r2SCAN meta-GGA run on Au2Ag8Pt in Immm, #71 finished: unscreened plasma energy of the conduction electrons = 6.31 eV, smallest principal value of unscreened ħω_p = 5.83 eV, plasmonic quality factor −ε_1/ε_2 at 633 nm = 1.2, fraction of incident sunlight absorbed by an opaque specimen = 24 %, VLT (10 nm film) = 39 %, width of the hyperbolic region = 0.00 eV